First-principles data

Compound  System  Method  Remark  Binding energy Eb referenced to an isolated S atom, positive for a bound state, with the defect charge unchanged at +1 [eV]  Binding energy Eb referenced to an isolated S atom, positive for a bound state, with the defect charge unchanged at 0 [eV]
near-interfacial V_O defect with one S atom added, a-SiO2 on a-InGaZnO4  d_int = 5.6 Å (in a-SiO2, from interface #1)  r²SCAN  one site in one model; not checked against measurements  3.72  4.93